DFT results

PBE0-D3(BJ) on r2SCAN+rVV10 geometries gives the reaction Si-O + HF → Si-F + H-O of one molecule with one Si-O bond in densified form of amorphous SiO₂ (at one 1.65 Å bond picked for a low transition state, with the attacked Si bonded to 4 O, and the leaving O to 2 Si at an angle of 123° to the bond) (remark: barely checked against measurements; the glass is a bond-switching model; probably about 0.2 eV too low, to judge by coupled cluster on molecules) a ΔE‡ (relative to the separated gas molecule and glass) of 0.37 eV and an ETS − E(lowest state of the molecule beside the bond) of 0.56 eV.
r2SCAN+rVV10 predicts that a surface Ti atom (bonded to 7 Si, and to O and C of the adsorbate; level with the adsorbate-free surface's top heavy atom; one of 2 alike) beside intact adsorbed W(CO)6 on bare, unpassivated (001) surface of the C54 polymorph of TiSi₂ (coverage 0.64 per nm²) (remark: the thin slab distorts; the surface is metastable, as it has a lower form; at best metastable, as a reacted form is lower) has a Ti-Si bond length (min) of 2.56 Å, a Ti-Si bond length (max) of 2.97 Å, a surface–adsorbate Ti–O bond length of 1.89 Å and a surface–adsorbate Ti–C bond length of 2.18 Å.
DD-PBE0 on r2SCAN geometries predicts that interstitial Ni in amorphous Si₃N₄ (charge +2, Fermi level at mid-gap, mean over cells' lowest sites) (remark: not checked against measurements; a learned potential made the glass; the guest binds to a flaw of the glass in some cells) has a solution energy relative to an isolated Ni atom of -1.89 eV.
DFT-HSE06 predicts that the O self-interstitial (Oᵢ) in m-hafnia (in its lowest form at each charge) (remark: the supercell may bias an open shell's anisotropy; not checked against measurements) has a lowest eigenvalue of the elastic dipole tensor in charge state +1, with the Fermi level at the VBM (positive for lattice expansion) of 0.8 eV, an intermediate principal component of the defect elastic dipole in charge state +1, Fermi energy at the valence-band maximum, positive for a defect that expands the host of 11.3 eV and a largest principal elastic dipole component, q = +1, Fermi level referenced to and set at the VBM (positive sign for lattice dilation) of 13.4 eV.
ωB97M-V/SMD//B3LYP-D4 with no outer waters gives the substitution of NH₃ for H₂O in aqueous [Ru(NH₃)₃(H₂O)₃]²⁺ to form [Ru(NH₃)₄(H₂O)₂]²⁺ (remark: this method missed its lab check; the method's mean absolute error on like measurements is 8.1 log units) a base-10 logarithm of the binding constant K at 25 °C of 7.3 and a standard-state reaction Gibbs free energy (25 °C) of -41.7 kJ/mol.
RPBE on rescaled r2SCAN geometries predicts that a free-standing 1.11 nm thick (111) film of Ir (Fm-3m) (5 atomic layers, 300 K, current along [10-1]) (remark: not checked against measurements) has a G_ball/W (ΔEF = -0.2 eV) of 26.6 G₀/nm, a G_ball/W (ΔEF = -0.1 eV) of 27.4 G₀/nm, a G_ball/W (ΔEF = +0.1 eV) of 25.7 G₀/nm and a G_ball/W (ΔEF = +0.2 eV) of 23.6 G₀/nm.
RPBE gives a-Al₂O₃/a-In₃GaZn₂O₈ interface with a nearby oxygen vacancy (2.4 Å into the amorphous In3GaZn2O8 from interface 2, total charge 0, reaction: the O vacancy + H2 → 2 H on its cations) (remark: one path at one site in one model; not checked against measurements) a forward barrier height of 1.35 eV, an activation energy for the reverse reaction, Ea,r of 0.47 eV and a total-energy change from initial to final state of 0.89 eV.
r2SCAN+rVV10 gives the reaction [CHO2]* + MoCl5 → Cl* + [CHO2]MoCl4* at a full inhibitor layer of HCOOH (bound by HCOOH + OH* → CHO2* + H2O; 4.5 per nm²), less one molecule per cell, on amorphous Al₂O₃ surface bearing 7.2 OH groups per nm² (1.11 nm² cell) (remark: one patch of a glass that a learned potential made; the slab has a lower form) a transition-state Bader charge of the reacting Al atom of 2.59 e, a transition-state Bader charge of the reacting O atom of -1.32 e, a transition-state Bader charge of the reacting Mo atom of 2.12 e and a transition-state Bader charge of the reacting Cl atom of -0.83 e.
DFT-HSE06 predicts that As on Al's site in wurtzite AlN (P63mc) (charge -1, spin 1/2, about Cs symmetry, nucleus: N with 3 Al at 1.82 to 1.83 Å, 2.49 Å from the atom with the most spin) (remark: this charge is never the stable one) has a nitrogen-14 hyperfine interaction tensor eigenvalue closest to zero of 46.8 MHz, a ¹⁴N principal hyperfine coupling constant (middle by magnitude) of 46.8 MHz, a principal ¹⁴N hyperfine coupling constant of largest magnitude of 76.7 MHz and a core spin-polarisation contribution to the ¹⁴N Fermi contact term of -9.35 MHz.
CCSD(T)//ωB97X-D3(BJ) predicts that the gas-phase dissociative ionization e⁻ + RuCp(CO) → RuCp⁺ + CO + 2 e⁻ (remark: not checked against measurements; some of this molecule's thresholds have a large triples correction) has an Eth (thermochemical, 0 K) of 7.99 eV.
r2SCAN with half a core hole gives an O atom (of a hydroxyl; neighbours Zn at 1.98 Å (which has 4 O), In at 2.28 Å (5 O); H at 0.987 Å; 0.99 Å from the defect) at interstitial H (charge +1; as a hydroxyl; nearest metals Zn at 2.3 Å, In at 2.7 Å, Zn at 2.7 Å, Zn at 2.8 Å and In at 2.8 Å) in amorphous In-Zn mixed oxide with a molar In-to-Zn ratio of 1:3 (remark: such values missed their lab check; a learned potential made the glass) a defect-induced shift of the same atom's O K-edge onset of 1.74 eV and an O K-edge NEXAFS centroid shift referenced to the same atom without the defect of 1.22 eV.
DFT-r2SCAN gives a Ga atom (bonded to 4 O at 1.83 to 1.90 Å) in amorphous InGaZnO4 (defect-free, quenched sample 2) (remark: such values missed their lab check; a learned potential made the glass) a ⁷¹Ga quadrupolar coupling constant C_Q of -16.5 MHz and a ηQ of 0.68.